Computed values

NH₄LuP₂O₇ (space group #14) by r2SCAN meta-GGA → quadrupole coupling size (Lu) 634 MHz, highest NQR line (Lu) 131 MHz
BaSrCuS₃ (space group #63) by r²SCAN+rVV10 → quadrupole coupling size (Sr) 23.7 MHz, highest NQR line (Sr) 3.63 MHz, field gradient Vzz (Cu) 0.80 ×10²¹ V/m², field gradient's asymmetry (Cu) 0.09, quadrupole coupling size (Cu) 4.25 MHz, highest NQR line (Cu) 2.13 MHz
C₁₉H₁₃BrO₃S (space group #2) by r²SCAN+rVV10 → quadrupole coupling size (Br) 535 MHz, highest NQR line (Br) 268 MHz
Tm₂Pd₂In (space group #127) by r2SCAN meta-GGA → quadrupole coupling size (In) 185 MHz, highest NQR line (In) 30.8 MHz
alpha-K₂Hg₃Ge₂S₈ by r²SCAN+rVV10 → quadrupole coupling size (Ge) 16.9 MHz, highest NQR line (Ge) 2.64 MHz
Sr2InBi5 (space group I4/mmm) by r²SCAN+rVV10 → quadrupole coupling size (In) 81.0 MHz, highest NQR line (In) 13.5 MHz
LaPd₃Ga (space group #74) by r2SCAN meta-GGA → quadrupole coupling size (Ga) 40.8 MHz, highest NQR line (Ga) 20.4 MHz
Mn₂Pt₅Zn (space group #55) by r2SCAN meta-GGA → quadrupole coupling size (Zn) 7.06 MHz, highest NQR line (Zn) 1.95 MHz
Ca₂CrF₈ (space group #2) by r²SCAN+U → quadrupole coupling size (Cr) 32.6 MHz, highest NQR line (Cr) 18.1 MHz
CaPdAl₄ (space group #63) by r2SCAN meta-GGA → quadrupole coupling size (Pd) 41.2 MHz, highest NQR line (Pd) 12.0 MHz
LaPdAl (space group Pbcm) by r2SCAN meta-GGA → quadrupole coupling size (Pd) 140 MHz, highest NQR line (Pd) 40.0 MHz, field gradient Vzz (Al) -1.27 ×10²¹ V/m², field gradient's asymmetry (Al) 0.81, quadrupole coupling size (Al) 4.50 MHz, highest NQR line (Al) 1.23 MHz
GdPd₂Ge₂ (space group #139) by r2SCAN meta-GGA → quadrupole coupling size (Pd) 29.3 MHz, highest NQR line (Pd) 8.78 MHz, field gradient Vzz (Ge) 4.84 ×10²¹ V/m², field gradient's asymmetry (Ge) 0.02, quadrupole coupling size (Ge) 22.9 MHz, highest NQR line (Ge) 3.82 MHz
Ba5CaMg3 (space group P63/mcm) by r2SCAN meta-GGA → quadrupole coupling size (Mg) 2.02 MHz, highest NQR line (Mg) 0.600 MHz
La₃Zn₂Ge₂ (space group #71) by r2SCAN meta-GGA → quadrupole coupling size (Ge) 15.4 MHz, highest NQR line (Ge) 2.56 MHz
CsSnIBr2 (space group P4/mmm) by r²SCAN+rVV10 → quadrupole coupling size (Br) 181 MHz, highest NQR line (Br) 90.4 MHz
SrCu₂AlSi (space group #44) by r2SCAN meta-GGA → quadrupole coupling size (Al) 3.87 MHz, highest NQR line (Al) 1.13 MHz, field gradient Vzz (Si) 1.41 ×10²¹ V/m², field gradient's asymmetry (Si) 0.27
LaNiAs₂ (space group #129) by r2SCAN meta-GGA → quadrupole coupling size (Ni) 7.88 MHz, highest NQR line (Ni) 3.94 MHz
KSrFeCmO₆ (space group #216) by r²SCAN+U → quadrupole coupling size (O) 6.79 MHz, highest NQR line (O) 2.01 MHz
Ba₂MgAu₃In₄ (space group #115) by r2SCAN meta-GGA → quadrupole coupling size (Mg) 3.86 MHz, highest NQR line (Mg) 1.16 MHz
Ni₆GeSb (space group #123) by r2SCAN meta-GGA → quadrupole coupling size (Sb) 41.1 MHz, highest NQR line (Sb) 12.3 MHz
Cu₂MnZr₈(PO₄)₁₂ (space group #2) by r²SCAN+U → quadrupole coupling size (Mn) 27.1 MHz, highest NQR line (Mn) 8.11 MHz
Ba₃Ru₂TaO₉ (space group #194) by r2SCAN meta-GGA → quadrupole coupling size (Ta) 289 MHz, highest NQR line (Ta) 62.0 MHz
CaLa₃Zn₄ (space group #123) by r2SCAN meta-GGA → quadrupole coupling size (Zn) 0.752 MHz, highest NQR line (Zn) 0.224 MHz
RaPaO₂N (space group #123) by r2SCAN meta-GGA → quadrupole coupling size (O) 1.23 MHz, highest NQR line (O) 0.359 MHz, field gradient Vzz (N) -2.51 ×10²¹ V/m², field gradient's asymmetry (N) 0.00, quadrupole coupling size (N) 1.24 MHz, highest NQR line (N) 0.931 MHz
Sc₂ZrTiP₄ (space group #10) by r2SCAN meta-GGA → quadrupole coupling size (Ti) 4.92 MHz, highest NQR line (Ti) 1.04 MHz
Mo₃N₂ (space group #167) by r2SCAN meta-GGA → quadrupole coupling size (N) 0.106 MHz, highest NQR line (N) 0.079 MHz
ZrPd₅Sb (space group #123) by r2SCAN meta-GGA → quadrupole coupling size (Sb) 37.0 MHz, highest NQR line (Sb) 11.1 MHz
chalcostibite-type CuSbSe₂ by r²SCAN+rVV10 → quadrupole coupling size (Sb) 268 MHz, highest NQR line (Sb) 80.0 MHz
SbOF₃ (space group #19) by r2SCAN meta-GGA → quadrupole coupling size (O) 9.33 MHz, highest NQR line (O) 2.69 MHz
AuHf4N2S (space group P-6m2) by r2SCAN meta-GGA → quadrupole coupling size (S) 8.36 MHz, highest NQR line (S) 4.18 MHz
Li₂TcGaH₆ (space group #8) by r2SCAN meta-GGA → quadrupole coupling size (Tc) 13.4 MHz, highest NQR line (Tc) 2.16 MHz, field gradient Vzz (Ga) -27.0 ×10²¹ V/m², field gradient's asymmetry (Ga) 0.04, quadrupole coupling size (Ga) 111 MHz, highest NQR line (Ga) 55.7 MHz
Pd₆CuSb₂ (space group #12) by r2SCAN meta-GGA → quadrupole coupling size (Sb) 63.7 MHz, highest NQR line (Sb) 18.3 MHz